Calculated properties

tetragonal TiV₃NiZn (space group I4/mmm) by BEEF-vdW => volume 14 Å³ per atom
tetragonal Ag₂ZnPbS₄ (space group I-4) by PBE0-1/3 => calculated band gap 2.1 eV
orthorhombic ordered Sn₀.₄Si₀.₁Ge₀.₅ (space group Imm2), under biaxial strain of -1% in the (010) plane by MACE-MPA-0 (machine-learned potential) => lowest optical phonon at the zone centre (negative if imaginary) 33.68 cm⁻¹
trigonal LaPtI (space group P-3m1), (0001) in-plane biaxial strain of +2.25%, no out-of-plane cell relaxation by HSE06+D3 => calculated smallest direct gap 1.486 eV, energy relative to the unstrained cell 8.374 meV/atom, mean in-plane stress, positive in tension 1.714 GPa
triclinic ordered Pt₅Sn₀.₅Ge₀.₅ (space group P-1) by optB88-vdW => calculated band gap 0.0 eV
monoclinic ordered Cd₀.₂₅Zn₀.₇₅S₀.₇₅Te₀.₂₅ (space group Cm) by PET-OMAD-S (machine-learned potential) => bulk modulus 60 GPa
rhombohedral Mg₃Zn₄S₅Se₂ (space group R3m) by r²SCAN => hole mass (harmonic mean over directions) 0.719 m_e
rhombohedral ordered Ga₀.₇₅Al₀.₂₅P₀.₅As₀.₅ (space group R3m), under biaxial strain of +1% in the (11-20) plane by r²SCAN => energy relative to the unstrained cell 2.353 meV/atom, mean in-plane stress, positive in tension 1.730 GPa
orthorhombic Y₂ZnAl (space group Amm2) by r2SCAN+SOC => formation energy -0.4 eV per atom
cubic BeZn₃Te₄ (space group P-43m) by r²SCAN => density 5.498 g/cm³, mean distance to the nearest neighbour 2.543 Å, lattice constant a 6.001 Å, mean distance from Zn to its 4 nearest neighbours 2.638 Å, mean distance from Be to its 4 nearest neighbours 2.487 Å
cubic Ba₂TiSnO₆ (space group Fm-3m) by LDA => volume 13 Å³ per atom
VSnS2Se2 (space group P-3m1) by LDA (VWN) => net magnetic moment 0.2 μB per atom